formula & symmetry & system & method & remark & result \\
\hline
orthorhombic TiSnS$_3$Se (110) surface & Imm2 & 15.1 Å thin film & PBEsol & - & EA 5.52 eV \\
orthorhombic NbWB (100) surface & Cmcm & 6.5 Å thin film & SevenNet-l3i5 (machine-learned potential) & - & surface energy 3.69 J/m^2 \\
Na2FeGeS4 & I-4 & - & HSE06 & - & calculated largest spacing between adjacent energy levels near the Fermi level 2.938 eV; calculated electronic gap between occupied and empty levels 2.938 eV; maximum local spin moment 3.500 Bohr magnetons \\
trigonal Mo$_3$VSe$_7$Te & P3m1 & Sb$_{\mathrm{Se}}$ (site 7 of 7), 14.3% Sb doping & mBEEF & - & density of states N(E) averaged over approximately E$_F$ ± 0.4 eV 0.355 states/eV per atom; spin polarization near E$_F$ 5.60 %; total spin magnetic moment of the cell 1.534 Bohr magnetons; maximum local spin moment 1.419 Bohr magnetons \\
delta-SrSiO$_3$ & - & Ba$_{\mathrm{Sr}}$ (site 3 of 3), on 1 of 6 sublattice sites & HSE06 & doubtful: it includes the strain energy of another functional's geometry & substitutional energy -0.01 eV \\
trigonal FeCoNi$_2$ & P$\bar{3}$m1 & - & PBEsol & - & compression modulus 216 GPa \\
hexagonal SrPdSb & P6$_3$/mmc & Au$_{\mathrm{Pd}}$, on 1 of 12 sublattice sites & TM & doubtful: it includes the strain energy of another functional's geometry & substitutional energy 0.03 eV \\
SrNiSiN & P4/nmm & - & r2SCAN & - & a-axis lattice constant 3.773 Å; unit cell dimension c 8.702 Å \\
orthorhombic ordered Ga$_{0.625}$Al$_{0.375}$Sb & Cmm2 & Se$_{\mathrm{Sb}}$ (next to 3 Al and 1 Ga), on 1 of 16 sublattice sites & r2SCAN & - & substitutional energy -0.01 eV \\
monoclinic AuSnAs (100) surface & C2 & 10.0 Å thin film & r2SCAN & - & average nearest-neighbor distance ⟨d$_{NN}$⟩ 2.547 Å; extent of the slab's atomic coordinates along the surface normal 8.141 Å; minimum distance between any two atoms 2.462 Å \\
MgZn7O8 & C2 & neutral Zn vacancy (site 2 of 4), 32-atom cell, from the pure elements & r2SCAN & - & ΔE$_f$ 6.20 eV \\
tetragonal Cu$_3$SbTe$_4$ & I$\bar{4}$2m & - & PBEsol & - & density of states N(E) averaged over approximately E$_F$ ± 0.2 eV 0.378 states/eV per atom; Voigt–Reuss–Hill shear modulus 18.50 GPa; aggregate Young's modulus Y (VRH) 50.13 GPa; single-crystal elastic constant C11 75.21 GPa; single-crystal elastic constant C12 50.00 GPa; single-crystal elastic constant C13 48.72 GPa \\
orthorhombic WAlO$_4$ & Cmmm & - & AM05 & - & density of states N(E) averaged over approximately E$_F$ ± 0.4 eV 0.199 states/eV per atom \\
trigonal Ta$_4$Al$_2$CN & P$\bar{3}$m1 & O$_{\mathrm{i}}^{0}$, vs. pure elements, 32 atoms/cell & HSE06 & doubtful: it includes the strain energy of another functional's geometry & ΔE$_f$ -2.13 eV \\
NbSe2 & P63/mmc & Sb substituting for Nb (site 1 of 2), 1 in 12 & rVV10 & - & a-axis lattice constant 3.585 Å; unit cell dimension c 24.88 Å; average of the 6 shortest interatomic distances from the doping site 2.775 Å; relative change in volume per atom 2.558 % \\
ZrTi2Ru3 & P4/mmm & (110) surface, 6.6 Å film & r2SCAN & - & E$_{vac}$ − E$_F$ 4.47 eV \\